Calculated properties

ZrCo2P2 (#164), at 4.5 gigapascals by MACE-MPA-0 (machine-learned potential) -> lowest Γ-point phonon frequency excluding acoustic modes (imaginary reported as negative) 157.8 cm-1
YSc2InN4 (#65), biaxial ε∥ = +1%, (001) plane by DFT (PBEsol) -> calculated Eg^dir 0.761 eV